Calculations on monoclinic Sc2Cl3 (C2/m) with HSE06 yield a theoretical band gap of 1.07 eV. Calculations on orthorhombic CaY2Ir (Pnma) with r²SCAN yield a theoretical band gap of 0.00 eV. With r²SCAN, we obtain for RbBi3F10 (Fm-3m) a theoretical band gap of 4.99 eV. Calculations on cubic MgRh2Se4 (Fd-3m) with HSE06 yield a theoretical band gap of 1.58 eV.